[r2SCAN] Sr8Bi3SbO2 [Amm2]: mean distance from Sb to its 9 nearest neighbours = 3.486 Å
[r2SCAN] Sr8BiSb3O2 [Amm2]: mean distance from Sb to its 9 nearest neighbours = 3.495 Å
[r2SCAN] Mg2Ag2BiSb [Imma]: mean distance from Sb to its 9 nearest neighbours = 3.034 Å
[r2SCAN] Ca3ScNBiSb [C2/c]: mean distance from Sb to its 9 nearest neighbours = 3.252 Å, mean distance from Bi to its 9 nearest neighbours = 3.264 Å